{"compound": "AsN₂Se₂", "space_group": "#12", "method": "r2SCAN+rVV10", "bulk modulus [GPa]": 19}